Computed values

Calculations on SnB₂O₃F₂ [#157] with r2SCAN shifted to the HSE06 gap yield a n∞ of 1.80, a high-frequency dielectric constant ε∞ of 3.24, a n at 589 nm of 1.83, a long-wavelength birefringence of 0.015, a birefringence at a wavelength of 589 nm of 0.017 and an Abbe number Vd of 39.
With r2SCAN+rVV10 shifted to the HSE06 gap, we obtain for K₂FeVS₄ [#70] a n∞ of 2.28, a high-frequency dielectric constant ε∞ of 5.18, a n at 589 nm of 2.50, a long-wavelength birefringence of 0.481, a birefringence at a wavelength of 589 nm of 0.766 and a lowest photon energy with direct absorption coefficient α_dir ≥ 1 μm⁻¹ of 2.58 eV.
Calculations on Rb₂Y₂Te₃S [#156] with r2SCAN+rVV10 shifted to the HSE06 gap yield a n∞ of 2.41, a high-frequency dielectric constant ε∞ of 5.83, a n at 589 nm of 2.67, a long-wavelength birefringence of 0.121, a birefringence at a wavelength of 589 nm of 0.234 and a lowest photon energy with direct absorption coefficient α_dir ≥ 1 μm⁻¹ of 2.80 eV.
Calculations on Rb₂CuBrCl₃ [#41] with r2SCAN+rVV10 shifted to the HSE06 gap yield a n∞ of 1.83, a high-frequency dielectric constant ε∞ of 3.35, a n at 589 nm of 1.97, a long-wavelength birefringence of 0.049, a birefringence at a wavelength of 589 nm of 0.153 and a lowest photon energy with direct absorption coefficient α_dir ≥ 1 μm⁻¹ of 2.80 eV.
With r2SCAN+rVV10 shifted to the HSE06 gap, we obtain for barium hexafluoroarsenate [#2] a n∞ of 1.47, a high-frequency dielectric constant ε∞ of 2.17, a n at 589 nm of 1.48, a long-wavelength birefringence of 0.011, a birefringence at a wavelength of 589 nm of 0.011 and an Abbe number Vd of 100.
With r2SCAN+rVV10 shifted to the HSE06 gap, we obtain for TlYGeBr₆ [#149] a n∞ of 2.07, a high-frequency dielectric constant ε∞ of 4.28, a n at 589 nm of 2.16, a long-wavelength birefringence of 0.031, a birefringence at a wavelength of 589 nm of 0.040 and an Abbe number Vd of 15.
With r2SCAN+rVV10 shifted to the HSE06 gap, we obtain for BaP₃ [#14] a n∞ of 2.98, a high-frequency dielectric constant ε∞ of 8.87, a n at 589 nm of 3.51, a long-wavelength birefringence of 0.277, a birefringence at a wavelength of 589 nm of 0.469 and a lowest photon energy with direct absorption coefficient α_dir ≥ 1 μm⁻¹ of 2.28 eV.
Calculations on RbTlThBr6 [P-31c] with r2SCAN+rVV10 shifted to the HSE06 gap yield a n∞ of 1.82, a high-frequency dielectric constant ε∞ of 3.33, a n at 589 nm of 1.87, a long-wavelength birefringence of 0.039, a birefringence at a wavelength of 589 nm of 0.043 and an Abbe number Vd of 23.
Calculations on Tl₃PaV₂Te₆ [#12] with r2SCAN+rVV10 shifted to the HSE06 gap yield a n∞ of 3.28, a high-frequency dielectric constant ε∞ of 10.8, a n at 589 nm of 3.60, a long-wavelength birefringence of 0.017, a birefringence at a wavelength of 589 nm of 0.124 and a lowest photon energy with direct absorption coefficient α_dir ≥ 1 μm⁻¹ of 1.59 eV.
With r2SCAN+rVV10 shifted to the HSE06 gap, we obtain for Sr₃Mn₂Cu₂Sb₄ [#164] a n∞ of 3.27, a high-frequency dielectric constant ε∞ of 10.7, a n at 589 nm of 4.30, a long-wavelength birefringence of 0.199, a birefringence at a wavelength of 589 nm of 0.142 and a lowest photon energy with direct absorption coefficient α_dir ≥ 1 μm⁻¹ of 1.58 eV.
With r2SCAN shifted to the HSE06 gap, we obtain for Ca3Rh(CN)3 [P63/m] a n∞ of 2.63, a high-frequency dielectric constant ε∞ of 6.91, a n at 589 nm of 3.39, a long-wavelength birefringence of 0.657, a birefringence at a wavelength of 589 nm of 1.464 and a lowest photon energy with direct absorption coefficient α_dir ≥ 1 μm⁻¹ of 2.12 eV.
Calculations on sodium yttrium borohydride [#63] with r2SCAN shifted to the HSE06 gap yield a n∞ of 1.57, a high-frequency dielectric constant ε∞ of 2.46, a n at 589 nm of 1.59, a long-wavelength birefringence of 0.002, a birefringence at a wavelength of 589 nm of 0.002 and an Abbe number Vd of 42.
Calculations on Ba₂CdUO₆ [#12] with r2SCAN shifted to the HSE06 gap yield a n∞ of 2.01, a high-frequency dielectric constant ε∞ of 4.06, a n at 589 nm of 2.06, a long-wavelength birefringence of 0.021, a birefringence at a wavelength of 589 nm of 0.023 and an Abbe number Vd of 33.
Calculations on Mg₃₀FeCrO₃₂ [#47] with r2SCAN+U shifted to the HSE06 gap yield a n∞ of 1.70, a high-frequency dielectric constant ε∞ of 2.89, a n at 589 nm of 1.72, a long-wavelength birefringence of 0.003, a birefringence at a wavelength of 589 nm of 0.004 and an Abbe number Vd of 57.
Calculations on YBr₂F [#71] with r2SCAN+rVV10 shifted to the HSE06 gap yield a n∞ of 1.77, a high-frequency dielectric constant ε∞ of 3.14, a n at 589 nm of 1.81, a long-wavelength birefringence of 0.213, a birefringence at a wavelength of 589 nm of 0.237 and an Abbe number Vd of 32.
With r2SCAN shifted to the HSE06 gap, we obtain for LiSi₂N₃ [#36] a n∞ of 1.96, a high-frequency dielectric constant ε∞ of 3.84, a n at 589 nm of 1.99, a long-wavelength birefringence of 0.026, a birefringence at a wavelength of 589 nm of 0.029 and an Abbe number Vd of 51.
With r2SCAN+U+rVV10 shifted to the HSE06 gap, we obtain for K₂MnBr₆ [#14] a n∞ of 2.52, a high-frequency dielectric constant ε∞ of 6.34, a n at 589 nm of 1.22, a long-wavelength birefringence of 0.077, a birefringence at a wavelength of 589 nm of 0.176 and a lowest photon energy with direct absorption coefficient α_dir ≥ 1 μm⁻¹ of 1.12 eV.
Calculations on CoSb₃(PO₄)₆ [#1] with r2SCAN+U shifted to the HSE06 gap yield a n∞ of 1.68, a high-frequency dielectric constant ε∞ of 2.82, a n at 589 nm of 1.71, a long-wavelength birefringence of 0.031, a birefringence at a wavelength of 589 nm of 0.041 and an Abbe number Vd of 31.
With r2SCAN shifted to the HSE06 gap, we obtain for Na₄NpO₅ [#87] a n∞ of 1.82, a high-frequency dielectric constant ε∞ of 3.31, a n at 589 nm of 1.86, a long-wavelength birefringence of 0.084, a birefringence at a wavelength of 589 nm of 0.080 and an Abbe number Vd of 31.
With r2SCAN shifted to the HSE06 gap, we obtain for CoAsP [P21/c] a n∞ of 4.72, a high-frequency dielectric constant ε∞ of 22.3, a n at 589 nm of 4.96, a long-wavelength birefringence of 0.182, a birefringence at a wavelength of 589 nm of 0.307 and a lowest photon energy with direct absorption coefficient α_dir ≥ 1 μm⁻¹ of 1.11 eV.
With r2SCAN shifted to the HSE06 gap, we obtain for YAu₂O₄ [#15] a n∞ of 2.58, a high-frequency dielectric constant ε∞ of 6.67, a n at 589 nm of 3.25, a long-wavelength birefringence of 0.114, a birefringence at a wavelength of 589 nm of 1.219 and a lowest photon energy with direct absorption coefficient α_dir ≥ 1 μm⁻¹ of 1.99 eV.
With r2SCAN shifted to the HSE06 gap, we obtain for BaEr₄Si₅O₁₇ [#11] a n∞ of 1.71, a high-frequency dielectric constant ε∞ of 2.92, a n at 589 nm of 1.73, a long-wavelength birefringence of 0.024, a birefringence at a wavelength of 589 nm of 0.025 and an Abbe number Vd of 67.
With r2SCAN+rVV10 shifted to the HSE06 gap, we obtain for CsAgBiBr₆ [#5] a n∞ of 2.06, a high-frequency dielectric constant ε∞ of 4.26, a n at 589 nm of 2.49, a long-wavelength birefringence of 0.231, a birefringence at a wavelength of 589 nm of 1.053 and a lowest photon energy with direct absorption coefficient α_dir ≥ 1 μm⁻¹ of 1.32 eV.
With r2SCAN+rVV10 shifted to the HSE06 gap, we obtain for C₁₂H₁₈MoS₆ [#2] a n∞ of 2.25, a high-frequency dielectric constant ε∞ of 5.08, a n at 589 nm of 3.25, a long-wavelength birefringence of 0.189, a birefringence at a wavelength of 589 nm of 1.573 and a lowest photon energy with direct absorption coefficient α_dir ≥ 1 μm⁻¹ of 1.74 eV.
With r2SCAN+rVV10 shifted to the HSE06 gap, we obtain for KCuI2Br6 [P-1] a n∞ of 3.07, a high-frequency dielectric constant ε∞ of 9.42, a n at 589 nm of 1.86, a long-wavelength birefringence of 2.357, a birefringence at a wavelength of 589 nm of 1.415 and a lowest photon energy with direct absorption coefficient α_dir ≥ 1 μm⁻¹ of 0.70 eV.
Calculations on Mn₂VF₆ [#136] with r2SCAN+U shifted to the HSE06 gap yield a n∞ of 1.52, a high-frequency dielectric constant ε∞ of 2.30, a n at 589 nm of 1.53, a long-wavelength birefringence of 0.016, a birefringence at a wavelength of 589 nm of 0.015 and an Abbe number Vd of 58.
With r2SCAN shifted to the HSE06 gap + SOC, we obtain for Bi(TeO₃)I [#14] a n∞ of 2.40, a high-frequency dielectric constant ε∞ of 5.78, a n at 589 nm of 2.58, a long-wavelength birefringence of 0.266, a birefringence at a wavelength of 589 nm of 0.345 and an Abbe number Vd of 9.1.
With r2SCAN+rVV10 shifted to the HSE06 gap, we obtain for K₃NaAg₂P₂ [#6] a n∞ of 2.61, a high-frequency dielectric constant ε∞ of 6.81, a n at 589 nm of 3.47, a long-wavelength birefringence of 0.512, a birefringence at a wavelength of 589 nm of 1.558 and a lowest photon energy with direct absorption coefficient α_dir ≥ 1 μm⁻¹ of 2.03 eV.
Calculations on PuIrH₃ [#2] with r2SCAN shifted to the HSE06 gap yield a n∞ of 4.48, a high-frequency dielectric constant ε∞ of 20.1, a n at 589 nm of 4.25, a long-wavelength birefringence of 0.965, a birefringence at a wavelength of 589 nm of 1.561 and a lowest photon energy with direct absorption coefficient α_dir ≥ 1 μm⁻¹ of 0.83 eV.
With r2SCAN+rVV10 shifted to the HSE06 gap, we obtain for C12H10CuN4O4 [P21/c] a n∞ of 1.82, a high-frequency dielectric constant ε∞ of 3.30, a n at 589 nm of 1.87, a long-wavelength birefringence of 0.288, a birefringence at a wavelength of 589 nm of 0.322 and an Abbe number Vd of 21.
With r2SCAN+rVV10 shifted to the HSE06 gap, we obtain for K₂BaCeSe₄ [#10] a n∞ of 2.28, a high-frequency dielectric constant ε∞ of 5.22, a n at 589 nm of 2.75, a long-wavelength birefringence of 0.230, a birefringence at a wavelength of 589 nm of 0.560 and a lowest photon energy with direct absorption coefficient α_dir ≥ 1 μm⁻¹ of 2.00 eV.
With r2SCAN+rVV10 shifted to the HSE06 gap, we obtain for CH3NdO7S [P41] a n∞ of 1.66, a high-frequency dielectric constant ε∞ of 2.75, a n at 589 nm of 1.67, a long-wavelength birefringence of 0.021, a birefringence at a wavelength of 589 nm of 0.023 and an Abbe number Vd of 67.